{"compound": "InGaZnO4 in the amorphous state", "system": "O atom (neighbours Zn at 1.89 Å (which has 4 O), Zn at 1.91 Å (3 O), In at 2.07 Å (5 O); 2.46 Å from the defect) at an O vacancy (charge 0; the missing O was bonded to 1 In, 1 Ga and 1 Zn; nearest metals In at 1.4 Å, Ga at 1.6 Å, Zn at 2.3 Å, Zn at 2.8 Å and Zn at 3.0 Å)", "method": "LAK ΔSCF on r²SCAN geometries", "remark": "not checked against measurements; a learned potential made the glass", "O 1s core-level binding energy shift relative to the O average in the defect-free film [eV]": -0.19}
{"compound": "low quartz (silica)", "system": "C(Si)–Na(i), charge +1, atom: O with 1 C at 1.42 Å, 1 Si at 1.67 Å and 1 Na at 2.25 Å, 1.4 Å from the defect", "method": "r²SCAN ΔSCF", "remark": "such values missed their lab check", "O 1s core-level shift (CLS) referenced to the ideal bulk crystal [eV]": 1.48, "O 1s BE shift due to initial-state effects, relative to the perfect lattice [eV]": 1.69, "final-state contribution to the O 1s core-level shift relative to the perfect crystal [eV]": -0.21}